{"compound": "gaseous HCS", "system": "name: thioformyl radical", "method": "G0W0@ωB97X-D3(BJ)//ωB97X-D3(BJ)", "remark": "not checked against measurements", "EB of occupied level 1 (numbered from the HOMO, degenerate levels grouped) [eV]": 8.5, "EB of occupied level 2 (numbered from the HOMO, degenerate levels grouped) [eV]": 11.3, "EB of occupied level 3 (numbered from the HOMO, degenerate levels grouped) [eV]": 12.3, "EB of occupied level 4 (numbered from the HOMO, degenerate levels grouped) [eV]": 12.7, "EB of occupied level 5 (numbered from the HOMO, degenerate levels grouped) [eV]": 14.7, "EB of occupied level 6 (numbered from the HOMO, degenerate levels grouped) [eV]": 15.3}
{"compound": "gaseous P(SiH3)3", "system": "name: tris(silyl)phosphine", "method": "G0W0@ωB97X-D3(BJ)//ωB97X-D3(BJ)", "EB of occupied level 1 (numbered from the HOMO, degenerate levels grouped) [eV]": 9.7, "EB of occupied level 2 (numbered from the HOMO, degenerate levels grouped) [eV]": 10.8, "EB of occupied level 3 (numbered from the HOMO, degenerate levels grouped) [eV]": 12.5, "EB of occupied level 4 (numbered from the HOMO, degenerate levels grouped) [eV]": 13.2, "EB of occupied level 5 (numbered from the HOMO, degenerate levels grouped) [eV]": 13.5, "EB of occupied level 6 (numbered from the HOMO, degenerate levels grouped) [eV]": 16.5}
{"compound": "gaseous Y(MeCp)2", "system": "name: bis(methylcyclopentadienyl)yttrium", "method": "G0W0@ωB97X-D3(BJ)//ωB97X-D3(BJ)", "remark": "not checked against measurements", "EB of occupied level 1 (numbered from the HOMO, degenerate levels grouped) [eV]": 4.8, "EB of occupied level 2 (numbered from the HOMO, degenerate levels grouped) [eV]": 8.3, "EB of occupied level 3 (numbered from the HOMO, degenerate levels grouped) [eV]": 8.5, "EB of occupied level 4 (numbered from the HOMO, degenerate levels grouped) [eV]": 8.8, "EB of occupied level 5 (numbered from the HOMO, degenerate levels grouped) [eV]": 12.3, "EB of occupied level 6 (numbered from the HOMO, degenerate levels grouped) [eV]": 12.4}
{"compound": "gaseous Zr(OMe)4", "system": "name: tetramethoxozirconium", "method": "G0W0@ωB97X-D3(BJ)//ωB97X-D3(BJ)", "remark": "not checked against measurements", "EB of occupied level 1 (numbered from the HOMO, degenerate levels grouped) [eV]": 9.9, "EB of occupied level 2 (numbered from the HOMO, degenerate levels grouped) [eV]": 10.5, "EB of occupied level 3 (numbered from the HOMO, degenerate levels grouped) [eV]": 11.2, "EB of occupied level 4 (numbered from the HOMO, degenerate levels grouped) [eV]": 15.0, "EB of occupied level 5 (numbered from the HOMO, degenerate levels grouped) [eV]": 15.2, "EB of occupied level 6 (numbered from the HOMO, degenerate levels grouped) [eV]": 15.2}
{"compound": "gaseous ZnCl(hfac)", "system": "name: chloro(hexafluoroacetylacetonato)zinc", "method": "G0W0@ωB97X-D3(BJ)//ωB97X-D3(BJ)", "EB of occupied level 1 (numbered from the HOMO, degenerate levels grouped) [eV]": 10.7}
{"compound": "gaseous BN", "system": "name: boron mononitride", "method": "G0W0@ωB97X-D3(BJ)//ωB97X-D3(BJ)", "remark": "not checked against measurements", "EB of occupied level 1 (numbered from the HOMO, degenerate levels grouped) [eV]": 11.6, "EB of occupied level 2 (numbered from the HOMO, degenerate levels grouped) [eV]": 12.3, "EB of occupied level 3 (numbered from the HOMO, degenerate levels grouped) [eV]": 12.4, "EB of occupied level 4 (numbered from the HOMO, degenerate levels grouped) [eV]": 13.0, "EB of occupied level 5 (numbered from the HOMO, degenerate levels grouped) [eV]": 13.5, "EB of occupied level 6 (numbered from the HOMO, degenerate levels grouped) [eV]": 14.7}
{"compound": "gaseous Co(CO)3(NO)", "system": "name: tricarbonyl(nitrosyl)cobalt", "method": "G0W0@ωB97X-D3(BJ)//ωB97X-D3(BJ)", "remark": "not checked against measurements; spin-contaminated", "EB of occupied level 1 (numbered from the HOMO, degenerate levels grouped) [eV]": 8.4, "EB of occupied level 2 (numbered from the HOMO, degenerate levels grouped) [eV]": 8.6, "EB of occupied level 3 (numbered from the HOMO, degenerate levels grouped) [eV]": 9.1, "EB of occupied level 4 (numbered from the HOMO, degenerate levels grouped) [eV]": 9.3, "EB of occupied level 5 (numbered from the HOMO, degenerate levels grouped) [eV]": 10.2, "EB of occupied level 6 (numbered from the HOMO, degenerate levels grouped) [eV]": 15.1}
{"compound": "gaseous Hdmap", "system": "name: 1-dimethylamino-2-propanol", "method": "G0W0@ωB97X-D3(BJ)//ωB97X-D3(BJ)", "EB of occupied level 1 (numbered from the HOMO, degenerate levels grouped) [eV]": 9.0, "EB of occupied level 2 (numbered from the HOMO, degenerate levels grouped) [eV]": 10.3, "EB of occupied level 3 (numbered from the HOMO, degenerate levels grouped) [eV]": 11.7, "EB of occupied level 4 (numbered from the HOMO, degenerate levels grouped) [eV]": 12.7, "EB of occupied level 5 (numbered from the HOMO, degenerate levels grouped) [eV]": 13.0, "EB of occupied level 6 (numbered from the HOMO, degenerate levels grouped) [eV]": 13.5}
{"compound": "gaseous Ir(allyl)2", "system": "name: bis(allyl)iridium", "method": "G0W0@ωB97X-D3(BJ)//ωB97X-D3(BJ)", "remark": "not checked against measurements", "EB of occupied level 1 (numbered from the HOMO, degenerate levels grouped) [eV]": 7.5, "EB of occupied level 2 (numbered from the HOMO, degenerate levels grouped) [eV]": 7.6, "EB of occupied level 3 (numbered from the HOMO, degenerate levels grouped) [eV]": 8.0, "EB of occupied level 4 (numbered from the HOMO, degenerate levels grouped) [eV]": 8.3, "EB of occupied level 5 (numbered from the HOMO, degenerate levels grouped) [eV]": 8.6, "EB of occupied level 6 (numbered from the HOMO, degenerate levels grouped) [eV]": 8.7}
{"compound": "gaseous SiF3(NH2)", "system": "name: aminotrifluorosilane", "method": "G0W0@ωB97X-D3(BJ)//ωB97X-D3(BJ)", "EB of occupied level 1 (numbered from the HOMO, degenerate levels grouped) [eV]": 11.6, "EB of occupied level 2 (numbered from the HOMO, degenerate levels grouped) [eV]": 15.5, "EB of occupied level 3 (numbered from the HOMO, degenerate levels grouped) [eV]": 15.8, "EB of occupied level 4 (numbered from the HOMO, degenerate levels grouped) [eV]": 16.0, "EB of occupied level 5 (numbered from the HOMO, degenerate levels grouped) [eV]": 16.8, "EB of occupied level 6 (numbered from the HOMO, degenerate levels grouped) [eV]": 17.9}
{"compound": "gaseous ZrCl2", "system": "name: zirconium dichloride", "method": "G0W0@ωB97X-D3(BJ)//ωB97X-D3(BJ)", "remark": "not checked against measurements", "EB of occupied level 1 (numbered from the HOMO, degenerate levels grouped) [eV]": 7.6, "EB of occupied level 2 (numbered from the HOMO, degenerate levels grouped) [eV]": 8.0, "EB of occupied level 3 (numbered from the HOMO, degenerate levels grouped) [eV]": 11.9, "EB of occupied level 4 (numbered from the HOMO, degenerate levels grouped) [eV]": 12.2, "EB of occupied level 5 (numbered from the HOMO, degenerate levels grouped) [eV]": 12.4, "EB of occupied level 6 (numbered from the HOMO, degenerate levels grouped) [eV]": 13.3}
{"compound": "gaseous Ir(CO)(PH3)", "system": "name: carbonyl(phosphine)iridium", "method": "G0W0@ωB97X-D3(BJ)//ωB97X-D3(BJ)", "remark": "not checked against measurements", "EB of occupied level 1 (numbered from the HOMO, degenerate levels grouped) [eV]": 7.4, "EB of occupied level 2 (numbered from the HOMO, degenerate levels grouped) [eV]": 7.8, "EB of occupied level 3 (numbered from the HOMO, degenerate levels grouped) [eV]": 8.2, "EB of occupied level 4 (numbered from the HOMO, degenerate levels grouped) [eV]": 8.2, "EB of occupied level 5 (numbered from the HOMO, degenerate levels grouped) [eV]": 8.6, "EB of occupied level 6 (numbered from the HOMO, degenerate levels grouped) [eV]": 8.9}
{"compound": "gaseous CClBrI2", "system": "name: bromochlorodiiodomethane", "method": "G0W0@ωB97X-D3(BJ)//ωB97X-D3(BJ)", "EB of occupied level 1 (numbered from the HOMO, degenerate levels grouped) [eV]": 9.6, "EB of occupied level 2 (numbered from the HOMO, degenerate levels grouped) [eV]": 9.9, "EB of occupied level 3 (numbered from the HOMO, degenerate levels grouped) [eV]": 10.1, "EB of occupied level 4 (numbered from the HOMO, degenerate levels grouped) [eV]": 10.6, "EB of occupied level 5 (numbered from the HOMO, degenerate levels grouped) [eV]": 10.8, "EB of occupied level 6 (numbered from the HOMO, degenerate levels grouped) [eV]": 11.2}
{"compound": "gaseous CoFCl", "system": "name: chlorofluorocobalt", "method": "G0W0@ωB97X-D3(BJ)//ωB97X-D3(BJ)", "remark": "not checked against measurements", "EB of occupied level 1 (numbered from the HOMO, degenerate levels grouped) [eV]": 11.5, "EB of occupied level 2 (numbered from the HOMO, degenerate levels grouped) [eV]": 11.8, "EB of occupied level 3 (numbered from the HOMO, degenerate levels grouped) [eV]": 12.6, "EB of occupied level 4 (numbered from the HOMO, degenerate levels grouped) [eV]": 12.9, "EB of occupied level 5 (numbered from the HOMO, degenerate levels grouped) [eV]": 13.2, "EB of occupied level 6 (numbered from the HOMO, degenerate levels grouped) [eV]": 13.8}
{"compound": "gaseous ReOF4", "system": "name: tetrafluorooxorhenium", "method": "G0W0@ωB97X-D3(BJ)//ωB97X-D3(BJ)", "remark": "not checked against measurements", "EB of occupied level 1 (numbered from the HOMO, degenerate levels grouped) [eV]": 10.9, "EB of occupied level 2 (numbered from the HOMO, degenerate levels grouped) [eV]": 14.6, "EB of occupied level 3 (numbered from the HOMO, degenerate levels grouped) [eV]": 15.0, "EB of occupied level 4 (numbered from the HOMO, degenerate levels grouped) [eV]": 15.1, "EB of occupied level 5 (numbered from the HOMO, degenerate levels grouped) [eV]": 15.5, "EB of occupied level 6 (numbered from the HOMO, degenerate levels grouped) [eV]": 15.9}
{"compound": "gaseous NbF5(NH3)", "system": "name: amminepentafluoroniobium", "method": "G0W0@ωB97X-D3(BJ)//ωB97X-D3(BJ)", "remark": "not checked against measurements", "EB of occupied level 1 (numbered from the HOMO, degenerate levels grouped) [eV]": 13.6, "EB of occupied level 2 (numbered from the HOMO, degenerate levels grouped) [eV]": 14.1, "EB of occupied level 3 (numbered from the HOMO, degenerate levels grouped) [eV]": 14.7, "EB of occupied level 4 (numbered from the HOMO, degenerate levels grouped) [eV]": 15.2, "EB of occupied level 5 (numbered from the HOMO, degenerate levels grouped) [eV]": 15.5, "EB of occupied level 6 (numbered from the HOMO, degenerate levels grouped) [eV]": 16.4}
{"compound": "gaseous Ga(OiPr)", "system": "name: isopropoxogallium", "method": "G0W0@ωB97X-D3(BJ)//ωB97X-D3(BJ)", "EB of occupied level 1 (numbered from the HOMO, degenerate levels grouped) [eV]": 9.2}
{"compound": "gaseous HONO", "system": "name: nitrous acid", "method": "G0W0@ωB97X-D3(BJ)//ωB97X-D3(BJ)", "EB of occupied level 1 (numbered from the HOMO, degenerate levels grouped) [eV]": 11.6, "EB of occupied level 2 (numbered from the HOMO, degenerate levels grouped) [eV]": 13.4, "EB of occupied level 3 (numbered from the HOMO, degenerate levels grouped) [eV]": 15.1, "EB of occupied level 4 (numbered from the HOMO, degenerate levels grouped) [eV]": 18.0, "EB of occupied level 5 (numbered from the HOMO, degenerate levels grouped) [eV]": 19.5}
{"compound": "gaseous SiH(NMe2)3", "system": "name: tris(dimethylamino)silane (3DMAS)", "method": "G0W0@ωB97X-D3(BJ)//ωB97X-D3(BJ)", "EB of occupied level 1 (numbered from the HOMO, degenerate levels grouped) [eV]": 8.0, "EB of occupied level 2 (numbered from the HOMO, degenerate levels grouped) [eV]": 8.5, "EB of occupied level 3 (numbered from the HOMO, degenerate levels grouped) [eV]": 9.1, "EB of occupied level 4 (numbered from the HOMO, degenerate levels grouped) [eV]": 11.9, "EB of occupied level 5 (numbered from the HOMO, degenerate levels grouped) [eV]": 12.2, "EB of occupied level 6 (numbered from the HOMO, degenerate levels grouped) [eV]": 12.9}
{"compound": "gaseous MoCl5(OMe2)", "system": "name: pentachloro(dimethyl ether)molybdenum", "method": "G0W0@ωB97X-D3(BJ)//ωB97X-D3(BJ)", "remark": "not checked against measurements", "EB of occupied level 1 (numbered from the HOMO, degenerate levels grouped) [eV]": 9.2, "EB of occupied level 2 (numbered from the HOMO, degenerate levels grouped) [eV]": 10.5, "EB of occupied level 3 (numbered from the HOMO, degenerate levels grouped) [eV]": 11.0, "EB of occupied level 4 (numbered from the HOMO, degenerate levels grouped) [eV]": 11.2, "EB of occupied level 5 (numbered from the HOMO, degenerate levels grouped) [eV]": 11.3, "EB of occupied level 6 (numbered from the HOMO, degenerate levels grouped) [eV]": 11.7}
{"compound": "gaseous TeOBr", "system": "name: bromooxotellurium", "method": "G0W0@ωB97X-D3(BJ)//ωB97X-D3(BJ)", "remark": "not checked against measurements", "EB of occupied level 1 (numbered from the HOMO, degenerate levels grouped) [eV]": 9.0, "EB of occupied level 2 (numbered from the HOMO, degenerate levels grouped) [eV]": 10.6, "EB of occupied level 3 (numbered from the HOMO, degenerate levels grouped) [eV]": 10.7, "EB of occupied level 4 (numbered from the HOMO, degenerate levels grouped) [eV]": 11.0, "EB of occupied level 5 (numbered from the HOMO, degenerate levels grouped) [eV]": 11.2, "EB of occupied level 6 (numbered from the HOMO, degenerate levels grouped) [eV]": 11.6}
{"compound": "gaseous Si(SiMe3)F3", "system": "name: trifluoro(trimethylsilyl)silane", "method": "G0W0@ωB97X-D3(BJ)//ωB97X-D3(BJ)", "EB of occupied level 1 (numbered from the HOMO, degenerate levels grouped) [eV]": 10.8, "EB of occupied level 2 (numbered from the HOMO, degenerate levels grouped) [eV]": 11.6, "EB of occupied level 3 (numbered from the HOMO, degenerate levels grouped) [eV]": 14.1, "EB of occupied level 4 (numbered from the HOMO, degenerate levels grouped) [eV]": 14.3, "EB of occupied level 5 (numbered from the HOMO, degenerate levels grouped) [eV]": 14.9, "EB of occupied level 6 (numbered from the HOMO, degenerate levels grouped) [eV]": 15.1}
{"compound": "gaseous MnBr2", "system": "name: manganese dibromide", "method": "G0W0@ωB97X-D3(BJ)//ωB97X-D3(BJ)", "remark": "not checked against measurements", "EB of occupied level 1 (numbered from the HOMO, degenerate levels grouped) [eV]": 10.5, "EB of occupied level 2 (numbered from the HOMO, degenerate levels grouped) [eV]": 10.9, "EB of occupied level 3 (numbered from the HOMO, degenerate levels grouped) [eV]": 11.0, "EB of occupied level 4 (numbered from the HOMO, degenerate levels grouped) [eV]": 11.1, "EB of occupied level 5 (numbered from the HOMO, degenerate levels grouped) [eV]": 11.6, "EB of occupied level 6 (numbered from the HOMO, degenerate levels grouped) [eV]": 11.8}
{"compound": "gaseous RuO2F", "system": "name: fluorodioxoruthenium", "method": "G0W0@ωB97X-D3(BJ)//ωB97X-D3(BJ)", "remark": "not checked against measurements", "EB of occupied level 1 (numbered from the HOMO, degenerate levels grouped) [eV]": 10.6, "EB of occupied level 2 (numbered from the HOMO, degenerate levels grouped) [eV]": 10.9, "EB of occupied level 3 (numbered from the HOMO, degenerate levels grouped) [eV]": 11.2, "EB of occupied level 4 (numbered from the HOMO, degenerate levels grouped) [eV]": 13.2, "EB of occupied level 5 (numbered from the HOMO, degenerate levels grouped) [eV]": 13.8, "EB of occupied level 6 (numbered from the HOMO, degenerate levels grouped) [eV]": 14.0}
{"compound": "gaseous GeH2Br2", "system": "name: dibromogermane", "method": "G0W0@ωB97X-D3(BJ)//ωB97X-D3(BJ)", "EB of occupied level 1 (numbered from the HOMO, degenerate levels grouped) [eV]": 10.9, "EB of occupied level 2 (numbered from the HOMO, degenerate levels grouped) [eV]": 11.2, "EB of occupied level 3 (numbered from the HOMO, degenerate levels grouped) [eV]": 12.9, "EB of occupied level 4 (numbered from the HOMO, degenerate levels grouped) [eV]": 13.2, "EB of occupied level 5 (numbered from the HOMO, degenerate levels grouped) [eV]": 13.9, "EB of occupied level 6 (numbered from the HOMO, degenerate levels grouped) [eV]": 18.7}
{"compound": "gaseous Zr(OiPr)", "system": "name: isopropoxozirconium", "method": "G0W0@ωB97X-D3(BJ)//ωB97X-D3(BJ)", "remark": "not checked against measurements", "EB of occupied level 1 (numbered from the HOMO, degenerate levels grouped) [eV]": 5.8, "EB of occupied level 2 (numbered from the HOMO, degenerate levels grouped) [eV]": 6.3, "EB of occupied level 3 (numbered from the HOMO, degenerate levels grouped) [eV]": 6.7, "EB of occupied level 4 (numbered from the HOMO, degenerate levels grouped) [eV]": 11.1, "EB of occupied level 5 (numbered from the HOMO, degenerate levels grouped) [eV]": 13.3, "EB of occupied level 6 (numbered from the HOMO, degenerate levels grouped) [eV]": 13.9}
{"compound": "gaseous MoCl(NH2)", "system": "name: amidochloromolybdenum", "method": "G0W0@ωB97X-D3(BJ)//ωB97X-D3(BJ)", "remark": "not checked against measurements", "EB of occupied level 1 (numbered from the HOMO, degenerate levels grouped) [eV]": 8.2, "EB of occupied level 2 (numbered from the HOMO, degenerate levels grouped) [eV]": 8.4, "EB of occupied level 3 (numbered from the HOMO, degenerate levels grouped) [eV]": 9.1, "EB of occupied level 4 (numbered from the HOMO, degenerate levels grouped) [eV]": 9.3, "EB of occupied level 5 (numbered from the HOMO, degenerate levels grouped) [eV]": 10.6, "EB of occupied level 6 (numbered from the HOMO, degenerate levels grouped) [eV]": 11.1}
{"compound": "gaseous Mg(OH)(OEt)", "system": "name: ethoxo(hydroxo)magnesium", "method": "G0W0@ωB97X-D3(BJ)//ωB97X-D3(BJ)", "EB of occupied level 1 (numbered from the HOMO, degenerate levels grouped) [eV]": 9.8}
{"compound": "gaseous AlCl(NMe3)", "system": "name: chloro(trimethylamine)aluminium", "method": "G0W0@ωB97X-D3(BJ)//ωB97X-D3(BJ)", "EB of occupied level 1 (numbered from the HOMO, degenerate levels grouped) [eV]": 7.4}
{"compound": "gaseous WOBr", "system": "name: bromooxotungsten", "method": "G0W0@ωB97X-D3(BJ)//ωB97X-D3(BJ)", "remark": "not checked against measurements", "EB of occupied level 1 (numbered from the HOMO, degenerate levels grouped) [eV]": 9.0, "EB of occupied level 2 (numbered from the HOMO, degenerate levels grouped) [eV]": 9.4, "EB of occupied level 3 (numbered from the HOMO, degenerate levels grouped) [eV]": 9.7, "EB of occupied level 4 (numbered from the HOMO, degenerate levels grouped) [eV]": 11.4, "EB of occupied level 5 (numbered from the HOMO, degenerate levels grouped) [eV]": 11.4, "EB of occupied level 6 (numbered from the HOMO, degenerate levels grouped) [eV]": 11.6}
{"compound": "gaseous Rh(O)H", "system": "name: hydridooxorhodium", "method": "G0W0@ωB97X-D3(BJ)//ωB97X-D3(BJ)", "remark": "not checked against measurements", "EB of occupied level 1 (numbered from the HOMO, degenerate levels grouped) [eV]": 9.0, "EB of occupied level 2 (numbered from the HOMO, degenerate levels grouped) [eV]": 9.5, "EB of occupied level 3 (numbered from the HOMO, degenerate levels grouped) [eV]": 10.0, "EB of occupied level 4 (numbered from the HOMO, degenerate levels grouped) [eV]": 10.8, "EB of occupied level 5 (numbered from the HOMO, degenerate levels grouped) [eV]": 12.2, "EB of occupied level 6 (numbered from the HOMO, degenerate levels grouped) [eV]": 12.3}
{"compound": "gaseous Se(NMe2)2", "system": "name: bis(dimethylamido)selenium", "method": "G0W0@ωB97X-D3(BJ)//ωB97X-D3(BJ)", "EB of occupied level 1 (numbered from the HOMO, degenerate levels grouped) [eV]": 8.3, "EB of occupied level 2 (numbered from the HOMO, degenerate levels grouped) [eV]": 8.5, "EB of occupied level 3 (numbered from the HOMO, degenerate levels grouped) [eV]": 9.5, "EB of occupied level 4 (numbered from the HOMO, degenerate levels grouped) [eV]": 11.5, "EB of occupied level 5 (numbered from the HOMO, degenerate levels grouped) [eV]": 13.2, "EB of occupied level 6 (numbered from the HOMO, degenerate levels grouped) [eV]": 13.7}